DFT results

Calculations on TaNbC2 [#187] with optB88-vdW yield a volume of 11.7 Å3/atom.